heavily chlorine-doped β-Ga$_2$O$_3$ (C2/m) with dopants occupying 2.78% of the oxygen sites (1.6×10²¹ atoms/cm³) (periodic array of neutral dopants, site beside 3 Ga (1 of them tetrahedral), at the undoped r2SCAN lattice, site symmetry m, no spin-orbit coupling) was studied in HSE06 on r2SCAN geometries (remark: not checked against measurements), where its Fermi level position above the CBM equals 1.427 eV.
Within r²SCAN, Pd at the Cu/TiN coincidence phase boundary with (111) planes facing each other and N-terminated TiN (one solute atom per 0.66 nm², matched at 4:3 surface cells, rotated by 30°, TiN strained by -2.4% and -2.4%) (remark: not checked against measurements; an idealized interface, with no sites tried inside the TiN) is found to have a fracture-surface segregation energy of a solute in Cu, from a bulk substitutional site to the Cu fracture surface, negative if bound of -0.19 eV.
Within HISS, F on O's site in amorphous In-Ga-Zn oxide (In:Ga:Zn = 1:4:1) (at an O site originally bonded to Ga at 1.88 Å, Ga at 1.89 Å, Ga at 2.00 Å, Fermi level at the conduction band minimum, against ½F2 and ½O2) (remark: a learned potential made the glass; not checked against measurements; one site in one model; may include the glass's own relaxation; includes a lasting rearrangement of the glass) is found to have a formation energy of the defect in the +1 charge state of 0.13 eV.
Within r²SCAN, the substitutionally Pb-doped Σ5 (210)[001] symmetric tilt GB in fcc Cu (one Pb atom per 0.14 nm² of boundary, pulled along its normal at 0 K with the lateral lattice held, 30-site bicrystal 3.6 Å across at its narrowest with boundaries 12 Å apart, strain counted from the clean bicrystal's length, tension positive) is found to have a normal stress σ at a strain of 18% of 8.6 GPa, a normal stress σ at a strain of 19.5% of 9.0 GPa and a normal stress σ at a strain of 20.25% of 9.1 GPa.
an isolated neutral In–Ir atom pair (lowest electronic state found, relative to the separate atoms) was studied in scalar-relativistic r2SCAN (remark: not checked against measurements), where its energy relative to the separated atoms at R = 0.9 Å equals 462.7 eV and its energy relative to the separated atoms at R = 1 Å equals 291.8 eV.
Within r2SCAN on r2SCAN+rVV10 geometries, a surface Ru atom (bonded to H, O and 9 Ru; 1.1 Å below the adsorbate-free surface's top heavy atom; one of 2 alike) beside reacted H2Se (split into HSe (on Ru) and H (on Ru)) on Ru(0001)-(2×2) with 0.25 ML of O in hcp sites (coverage 0.99 per nm²) (remark: other products may be lower) is found to have a ground-state q$_{Bader}$(Ru) of 0.27 e and a Bader atomic charge q(Ru) in the core-hole final state, hole charge counted of -0.05 e.
the 3rd TS of Si-O scission in SiO$_2$ wet etching (etchant NH$_3$, water solvent, cluster model Si(OH)$_2$F-OSiH$_3$) (3 further explicit waters, etchant at 1 mol/L, associative path; at this point: 3 H transfers) was studied in B3LYP-D4/C-PCM, where its interatomic distance r(Si-O) for the bond to the departing group equals 1.806 angstrom and its imaginary frequency (absolute value) equals 610 cm^-1.
An O atom (bonded to 3 In and 1 Zn; 3.76 Å from the defect) at an O vacancy (charge +2; the missing O was bonded to 1 In and 2 Ga; nearest metals Ga at 1.9 Å, Ga at 2.0 Å, In at 2.4 Å, Ga at 3.3 Å and Ga at 3.5 Å) in amorphous InGaZnO4 of low density (4.75 g/cm³) was studied in r²SCAN (remark: such values missed their lab check; a learned potential made the glass), where its electric quadrupole coupling constant C_Q of the O-17 nucleus equals 2.85 MHz and its quadrupolar asymmetry parameter η$_Q$ equals 0.19.
Within r²SCAN, Na on Ga's site in GaAl7N8 (Cm) (an ordered alloy) is found to have a Bader charge on Na for defect charge state q = -2 of 0.81 e.
the reaction Ti(CH3CH(CH3)O)(CH3C(CH3)O)* → Ti(CH3CH(CH3)O)* + CH3C(CH3)O* on Si-terminated C54-TiSi2(111) was studied in harmonic transition-state theory on r2SCAN+rVV10//rev-vdW-DF2 (remark: the same calculation in rev-vdW-DF2 missed its lab check on barriers; the barrier may be too low, as DFT didn't follow the whole path), where its lg(k$_{fwd}$/s⁻¹) at 200 °C equals 4.3, its lg(k$_{fwd}$/s⁻¹) at 300 °C equals 5.9, its lg(k$_{fwd}$/s⁻¹) at 400 °C equals 7.0 and its lg(k$_{rev}$/s⁻¹) at 300 °C, site-normalised, unit coverages equals 7.8.
H at a vacancy trap on the Hf sublattice of hafnium(IV) carbide (Fm$\bar{3}$m, cubic) (H next to 5 Hf, host C displaced off the lattice sites, including the vacancy's formation, H taken from H2 gas, removed Hf referred to the pure element) was studied in PBEsol on rescaled r2SCAN geometries (remark: not checked against measurements), where its dissolution energy neglecting zero-point vibrations equals 7.79 eV and its solution energy including r2SCAN zero-point energy equals 7.81 eV.
An In atom (neighbours O at 2.08, 2.20, 2.22, 2.25 and 2.46 Å; H at 1.79 Å; nearest metal Zn at 2.87 Å; 1.79 Å from the defect) at interstitial H (charge -1; as H on metal; nearest metals In at 1.8 Å, Zn at 1.9 Å, Ga at 2.7 Å, In at 2.9 Å and In at 3.3 Å) in amorphous In-Ga-Zn oxide (In:Ga:Zn = 3:1:1) was studied in HSE06 ΔSCF on r2SCAN geometries (remark: not checked against measurements; a learned potential made the glass; usually not the lowest form at this charge; without the cell's charged background, about 0.2 eV higher per unit of positive charge), where its core-electron binding energy shift ΔCEBE of In 3d from the In mean in the defect-free film equals -0.37 eV.
an isolated neutral He–Hf atom pair (lowest electronic state found, the interaction energy over the bare nuclei's repulsion) was studied in scalar-relativistic r2SCAN (remark: not checked against measurements; lacks spin-orbit coupling, which matters here), where its screening function χ at an internuclear separation of 2 Å equals 0.000470, its screening function χ at an internuclear separation of 2.2 Å equals 0.000364, its screening function χ at an internuclear separation of 2.4 Å equals 0.000299, its screening function χ at an internuclear separation of 2.6 Å equals 0.000249, its screening function χ at an internuclear separation of 2.8 Å equals 0.000210 and its screening function χ at an internuclear separation of 3 Å equals 0.000178.
Sc:AlN (layered hexagonal, held planar, 25 cat.% Sc, full dopant columns along [0001]) (stress-free, Al36Sc12N48 cell) was studied in r²SCAN (remark: not checked against measurements), where its ΔE relative to wurtzite equals 147.5 meV per formula unit.
Within PBEsol (partly with r2SCAN force constants) + T-matrix and Boltzmann transport, P incorporated on the Ge sublattice in zinc-blende Ge$_{0.5}$Si$_{0.5}$ (F$\bar{4}$3m, cubic) (ordered model, charge +1, no free-carrier scattering, 1e20 defects/cm³) (remark: the same calculation in r2SCAN missed its lab check on dopants that give free carriers; the real, disordered material conducts heat much less well) is found to have an average defect scattering rate of 0.5 THz phonons from mass contrast alone of 0.0039 ns⁻¹, an average defect scattering rate of 1 THz phonons from mass contrast alone of 0.064 ns⁻¹, an average defect scattering rate of 1.5 THz phonons from mass contrast alone of 0.35 ns⁻¹, an average defect scattering rate of 2 THz phonons from mass contrast alone of 1.5 ns⁻¹, an average defect scattering rate of 3 THz phonons from mass contrast alone of 19 ns⁻¹ and an average defect scattering rate of 4 THz phonons from mass contrast alone of 44 ns⁻¹.
Within r2SCAN+rVV10, CF adsorbed on bare TiN(100) (coverage 0.86 per nm², intact) (remark: at best metastable, as a reacted form is lower in r2SCAN+rVV10) is found to have an energy cost of deforming the surface to its adsorbed geometry of 0.48 eV, an adsorbate contribution to the deformation energy of 0.37 eV, a ΔE$_{int}$ of the deformed adsorbate and slab of -4.35 eV, a nonlocal correlation contribution to the adsorption energy (dispersion) of -0.16 eV, a zero-point vibrational energy difference upon adsorption of 0.09 eV and a maximum adsorbate vibrational wavenumber (harmonic approximation) of 1040 cm^-1.
Within r2SCAN-D4//PBE0-D3(BJ), the gas-phase reaction Se(NEt2)2 → SeH(NEt2) + EtN=CHMe (remark: not checked against measurements) is found to have a Δ‡H at 298 K (one step) of 160.6 kJ mol⁻¹.
Within LAK + a wind-force scattering model, a single Si self-diffusion hop by the vacancy mechanism in palladium monosilicide (Pnma, orthorhombic) (3.61 Å jump with fractional vector 0.15, -0.5, -0.5) (remark: the same calculation in r2SCAN missed its lab check; its sign is often wrong in transition metals) is found to have a wind effective valence times resistivity, K, with the current parallel to the atomic jump (negative sign for a wind force along the electron flow) of -155 uOhm cm.
Within PBEsol on r2SCAN+rVV10 geometries, a substrate-free HfO$_2$ film 8 cation layers thick, cut parallel to the (011) plane of the monoclinic P21/c crystal (with 1 HF taken up on each face per 37 Å² cell) (remark: not checked against measurements) is found to have a surface energy σ (mean of both faces, relative to the crystal and free HF at 0 K) of 0.4 J/m2, an energy measured from the monoclinic (P21/c) bulk and a reservoir of free HF at 0 K of 127.6 meV per cation and a [E(slab + n HF) − E(bare slab) − n E(HF)]/n of -2.781 eV.
Zn and Zr co-doped wurtzite AlN (16.7% and 16.7% of cation sites, respectively) ((0001) film at -3% biaxial strain, one quasi-random Al32Zn8Zr8N48 cell) was studied in LDA (remark: not checked against measurements), where its static dielectric tensor component ε$_{11}$ = ε$_{22}$ at constant strain (3 ∥ c) equals 10.51 and its static dielectric tensor component ε$_{33}$ at fixed strain equals 13.28.
Within r2SCAN+rVV10, atomic F adsorbed on α-cristobalite SiO2(101) with 4.9 NH2 per nm² (coverage 0.61 per nm²) (remark: the surface is metastable, as it has a lower form; at best metastable, as a reacted form is lower in r2SCAN+rVV10) is found to have an energy cost of deforming the surface to its adsorbed geometry of 3.96 eV, a ΔE$_{int}$ of the deformed adsorbate and slab of -5.76 eV, a nonlocal correlation contribution to the adsorption energy (dispersion) of -0.10 eV, a zero-point vibrational energy difference upon adsorption of 0.07 eV and a maximum adsorbate vibrational wavenumber (harmonic approximation) of 786 cm^-1.
Within scalar-relativistic r2SCAN, an isolated neutral K–Sr atom pair (lowest electronic state found, positive if the Sr end is positive) is found to have a permanent dipole moment (PDM) at R = 0.6 Å of 0.11 D, a permanent dipole moment (PDM) at R = 0.7 Å of 0.07 D, a permanent dipole moment (PDM) at R = 0.8 Å of 0.96 D, a permanent dipole moment (PDM) at R = 0.9 Å of 0.94 D, a permanent dipole moment (PDM) at R = 1 Å of 1.17 D and a permanent dipole moment (PDM) at R = 1.1 Å of -0.29 D.
Within rev-vdW-DF2, transfer of one H atom from adsorbed cyclo[CCHCHCHCH] to the surface, giving cyclo[CCCHCHCH]*, on the aluminum-terminated (110) facet of Al$_3$Ti is found to have a d(C–H) at the transition state for the bond being cleaved of 1.39 angstrom, an imaginary frequency of the transition state (magnitude, rigid slab) of 625 cm^-1, a net atomic Bader charges summed over the adsorbate in the transition state of -2.08 e and a ZPE correction to E$_a$,fwd of -0.18 eV.
Si–N bond cleavage by HF together with H$_3$O⁺ in the silicon nitride cluster model Si(NHSiH$_3$)$_2$(NH$_2$)-NH$_2$ in aqueous solution (3 further explicit waters, etchant at 1 mol/L, its parts already together, associative path) was studied in ωB97M-V/SMD//B3LYP-D4 (remark: this method missed its lab check; rough, as its top isn't a saddle; ωB97M-V's Si-N barriers are far below those from measured etch rates), where its contribution of the gas-phase electronic energy to Δ‡G at T = 25 °C equals 41.8 kJ mol⁻¹, its continuum solvation contribution to ΔG‡ at 25 °C equals 21.3 kJ mol⁻¹, its zero-point vibrational energy (ZPVE) contribution to the Gibbs energy of activation at 25 °C equals -16.9 kJ mol⁻¹, its thermal correction to ΔH‡ at 25 °C (ZPE not included) equals 6.0 kJ mol⁻¹ and its entropic barrier −TΔS‡ at 25 °C equals -14.5 kJ mol⁻¹.